Calculated properties

Q: What does DFT-r2SCAN give for HfMn8Zr3 (R3m, #160)?
A: The magnetization is 0.28 T and the spin polarisation P(E_F) is 10 %.

Q: What does DFT-r2SCAN give for Ca2Ge3MnPd4 (P-4m2, #115)?
A: The modulus of rigidity is 25.7 GPa, the Young's modulus is 70.8 GPa, the Poisson ratio is 0.38, the crystallographic density D_x is 6.90 g/cm3, the K is 95.6 GPa and the universal anisotropic index is 0.84.

Task: estimate the DFT-r2SCAN result for TaVPdAu (P4mm).
Answer: net magnetic moment μ 0.0 μ_B/atom

Q: What does DFT-r2SCAN give for Ag2Au8Sb (P4/mmm)?
A: The reflectance at a wavelength of 450 nm is 59 %, the reflectance at a wavelength of 550 nm is 70 %, the reflectance at a wavelength of 633 nm is 72 % and the reflectance at a wavelength of 650 nm is 75 %.

Task: estimate the DFT-r2SCAN result for Ni4Cu3Sn (Pmma).
Answer: real part of the dielectric function at 633 nm -7.8 and imaginary relative permittivity (2nk) at 633 nm 17

Q: What does DFT-r2SCAN give for ThCr2Si2-type Co2Se2Tl (I4/mmm, #139)?
A: The T_CW is 618 K.

Task: estimate the r²SCAN shifted to the HSE06 gap result for AlBiO3 (I4/mcm, #140).
Answer: calculated offset of the absorption onset above the band gap 0.06 eV, energy at which direct absorption first reaches 10 per micrometre 3.83 eV, direct optical absorption coefficient α at λ = 589 nm 0.00 per μm and photovoltaic efficiency limit of a 0.5 μm film from direct optical transitions 8.1 %

Task: estimate the DFT-r2SCAN result for RuY3Zn2 (Cmmm, #65).
Answer: mean atomic volume 22 Å3/atom